amorphous In-Ga-Zn oxide (In:Ga:Zn = 2:1:1), O atom (bonded to 1 Ga and 2 Zn; 2.87 Å from the defect) at an O vacancy holding one H (charge -1; as H on metal; the missing O was bonded to 3 In and 1 Zn; nearest metals Zn at 1.9 Å, In at 2.2 Å, In at 2.2 Å, In at 2.8 Å and Zn at 3.5 Å)
functional: HSE06 on r2SCAN geometries
remark: such values missed their lab check; a learned potential made the glass; it may ionize in a larger cell; metals trap two of the electrons, and in HSE06 such forms are almost never as stable as charge +1
¹⁷O quadrupole coupling constant (C_Q): -5.18 MHz

SiOCH model surface of methylated a-SiO2 (2.8 Si-CH3/nm², 1.4 OH/nm²), reaction O-H* + Ru(EtCp)2 → O-Ru(EtCp)* + EtCpH (Ru(EtCp)2 = bis(ethylcyclopentadienyl)ruthenium) at a full inhibitor layer of acetic acid (bound by AcOH + OH* → C2H3O2* + H2O; 0.7 per nm²), 1.45 nm² cell
functional: r2SCAN+rVV10
remark: not checked against measurements; one patch of a glass that a learned potential made; the slab may have a lower form
ETS relative to the separated reactants: 1.72 eV
ΔE‡ (from the adsorbed state): 2.41 eV
increase in TS energy caused by the inhibitor, relative to the uninhibited surface, each at its best site: 0.54 eV
reaction energy from the separated reactants to the adsorbed products: 0.95 eV
overall reaction energy, separated reactants to separated products: 2.50 eV

Si(100) (2×1) reconstructed surface with every dimer atom capped by one H, reaction Si-H* + MoOCl4 → Si-Cl* + MoHOCl3, 1.18 nm² cell
functional: optB88-vdW//r2SCAN+rVV10
remark: not checked against measurements
reaction energy from the separated reactants to the adsorbed products: -0.61 eV
overall reaction energy, separated reactants to separated products: -0.20 eV
reaction energy for desorption of the gaseous product: 0.41 eV

pristine Ru(0001), C atom (bonded to 3 H and S) of intact adsorbed MeSH, coverage 0.99 per nm²
functional: r2SCAN ΔSCF on r2SCAN+rVV10 geometries
remark: not checked against measurements; at best metastable, as a reacted form is lower
core-level C 1s binding-energy shift (relative to C bonded to 3 H and S in gaseous MeSH, after adding the adsorbate-free surface's work function): -1.59 eV
initial-state part of the C 1s shift (relative to C bonded to 3 H and S in gaseous MeSH, after adding the adsorbate-free surface's work function): 1.41 eV
final-state (screening) part of the C 1s shift (relative to C bonded to 3 H and S in gaseous MeSH, after adding the adsorbate-free surface's work function): -3.00 eV

amorphous Ga-Zn-O with Ga:Zn = 1:2, Zn atom (neighbours O at 1.92, 2.05, 2.10 and 2.12 Å; nearest metal Ga at 2.76 Å; 2.42 Å from the defect) at an O vacancy (charge +2; the missing O was bonded to 2 Ga and 2 Zn; nearest metals Ga at 2.1 Å, Zn at 2.4 Å, Zn at 2.8 Å, Ga at 3.0 Å and Zn at 3.4 Å)
functional: HSE06 on r2SCAN geometries
remark: such values missed their lab check; a learned potential made the glass; includes a lasting rearrangement of the glass
C_Q(⁶⁷Zn): 23.2 MHz
quadrupole asymmetry parameter η: 0.65

the gas-phase dissociative electron attachment e⁻ + SeMe(CF3) → Se(CF3) + CH3⁻
functional: B2GP-PLYP-D3(BJ)//ωB97X-D3(BJ)
remark: not checked against measurements
thermodynamic threshold (T = 0 K): 2.79 eV

InGaZnO4 (amorphous), O atom (bonded to 1 In and 3 Zn; 3.66 Å from the defect) at an O vacancy holding two H (charge +2; as one H on metal and a hydroxyl; the missing O was bonded to 3 In and 1 Ga; nearest metals In at 2.1 Å, In at 2.2 Å, Ga at 2.3 Å, In at 2.4 Å and Ga at 3.4 Å)
functional: r2SCAN meta-GGA
remark: not checked against measurements; a learned potential made the glass; without the cell's charged background, about 0.2 eV higher per unit of positive charge; with the core hole its sign may differ
initial-state chemical shift of the O 1s binding energy from its mean in the defect-free film: 0.13 eV
ΔEB(O 1s, initial state) with respect to the same site in the defect-free cell: 0.02 eV

gaseous GaMe2(iPr), name: isopropyldimethylgallium
functional: ωB97M-V//ωB97X-D3(BJ)
remark: not checked against measurements
adiabatic ionization energy: 7.72 eV

gaseous SiH3(OiPr)
functional: PBE0-D3(BJ)
electric dipole moment: 1.23 D
orbital energy of the HOMO: -8.05 eV
calculated E_gap (HOMO-LUMO): 7.86 eV
zero-point correction: 324.0 kJ mol⁻¹
entropy at 298 K and standard pressure: 359 J/(mol K)
ω of the strongest IR band (harmonic): 976 1/cm

Ge(111), with one Cl on each top Ge atom, etch step (*Ge)3GeCl + H2O(g) → (*Ge)2GeCl(OH) + *GeH (H2O breaking the Ge-Ge back bond), 1.25 nm² cell
functional: transition-state theory on r2SCAN+rVV10
remark: this method missed its lab check on barriers
log10 reaction rate (s⁻¹ per free site, from gas, 1 Torr, 25 °C): -31.6
log10 reaction rate (s⁻¹ per free site, from gas, 1 Torr, 250 °C): -17.2
log10 reaction rate (s⁻¹ per free site, from gas, 1 Torr, 600 °C): -9.4
log₁₀ of the surface reaction rate constant k (s⁻¹) from the adsorbed state at 25 °C: -25.8

defective monoclinic HfO2 (P21/c) containing non-charge-compensated O vacancies, 1.56% of O sites, clamped to the polar phase's (001) plane at 0% biaxial strain, in its own lowest orientation, Hf32O63 cell
functional: r2SCAN meta-GGA
remark: not checked against measurements
shortest pseudocubic lattice parameter: 5.029 Å
second-longest pseudocubic lattice parameter: 5.244 Å
longest edge of the pseudocubic cell: 5.266 Å

cubic boron nitride, P dopant on a B site (P_B)
functional: HSE06 hybrid DFT
remark: a further charge may be stable
maximum stable charge state: 2 e
lower limit of the stable charge states: 0.00 e

ion-pair production in the gas phase (e + NbOF2 → NbOF⁺ + F⁻ + e)
functional: r2SCAN-D4//ωB97X-D3(BJ)
remark: not checked against measurements
thermodynamic threshold (T = 0 K): 11.19 eV

zinc-blende GaSb (F-43m), P on Ga's site, neutral, 1e20 defects/cm³
functional: HSE06 (partly with r2SCAN force constants) + T-matrix and Boltzmann transport
remark: the same calculation in r2SCAN missed its lab check; rough, as its electronic state depends on the k-points; the force constants are rough
phonon thermal conductivity at 300 K with the defect's mass mismatch but unchanged force constants: 37.6 W/m·K
lattice thermal conductivity at 300 K with defect scattering from force-constant changes only: 12.6 W/m·K

gaseous SeCl(NEtMe), name: chloro(ethylmethylamido)selenium
functional: PBE0-D3(BJ)//ωB97X-D3(BJ)
remark: not checked against measurements; the ion is at best metastable
adiabatic ionization energy: 7.90 eV

Al8Mo3 (C2/m, monoclinic), interstitial Al (Al_i), cell with β = 101°
functional: PBEsol + transition-state theory with r2SCAN vibrations
remark: the same calculation in r2SCAN missed its lab check on diffusion in compounds; the barrier is too low for transition-state theory
base-10 logarithm of the b-axis defect diffusivity in cm²/s at 300 °C: -3.4